Computed values

Q: What does r2SCAN with spin–orbit coupling give for holes in the valence band of Sr3Ga2P4 (Pnnm, No. 58) (remark: The undoped crystal's own electrons and holes change the coefficient by 10 μV/K or more up to 10¹⁹ per cm³ at 900 K, and the second set's often at heavier doping and lower temperature too. Those values hang on the gap, and on giving electrons and holes the same relaxation time. r2SCAN usually makes a gap too narrow. HSE06 gives these bands a gap of 1.20 eV)?
A: The Seebeck coefficient at 900 K (doping 1e+18 per cm³) is 180 μV/K, the Seebeck coefficient at 900 K (doping 1e+19 per cm³) is 409 μV/K, the Seebeck coefficient at 900 K (doping 1e+20 per cm³) is 228 μV/K and the Seebeck coefficient at 900 K (doping 1e+21 per cm³) is 73 μV/K.

Task: estimate the r2SCAN with spin–orbit coupling result for electron transport in KHTeOF4 (P21, No. 4).
Answer: highest power factor over relaxation time (300 K) 6.4 ×10¹⁰ W/(m K² s), highest power factor over relaxation time (600 K) 15 ×10¹⁰ W/(m K² s) and highest power factor over relaxation time (900 K) 18 ×10¹⁰ W/(m K² s)

Q: What does HSE06 with spin–orbit coupling give for SrGaSn (P63/mmc, No. 194)?
A: The undoped carriers of each sign (300 K) is 4.7e+20 per cm³, the undoped carriers of each sign (600 K) is 5e+20 per cm³ and the undoped carriers of each sign (900 K) is 5.4e+20 per cm³.

Q: What does r²SCAN give for the O 1s core level of K2BaMnV2O8 (P-3m1, No. 164) (reference: IrO2, in space group 136)?
A: The binding energy from the valence band top is 529.32 eV, the binding energy shift is -0.68 eV, the initial state part of the shift is -2.00 eV and the screening part of the shift is 1.32 eV.

Task: estimate the r²SCAN result for Li5NbO5 (C2/m, No. 12).
Answer: mean longitudinal polar phonon 55 meV

Task: estimate the r2SCAN with spin–orbit coupling result for electron transport in CaTi(SO4)3 (R3c, No. 161) (remark: The electrons are so heavy that they may hop rather than move in bands, which the calculation assumes).
Answer: Seebeck coefficient at 600 K (doping 1e+18 per cm³) -791 μV/K, Seebeck coefficient at 600 K (doping 1e+19 per cm³) -592 μV/K, Seebeck coefficient at 600 K (doping 1e+20 per cm³) -394 μV/K and Seebeck coefficient at 600 K (doping 1e+21 per cm³) -193 μV/K

Q: What does r2SCAN+U give for MnSiO3 (Pbcn, No. 60) (at 300 K)?
A: The median speed (heat carriers along the best direction) is 2.4 km/s and the median lifetime (heat carriers along the best direction) is 0.89 ps.

Task: estimate the r²SCAN result for CaNi2Si (P63/mmc).
Answer: vibrational free energy (50 K) 38 meV/atom, vibrational free energy (100 K) 35 meV/atom, vibrational free energy (200 K) 20 meV/atom, vibrational free energy (298 K) -5 meV/atom, vibrational free energy (600 K) -124 meV/atom and vibrational free energy (1000 K) -341 meV/atom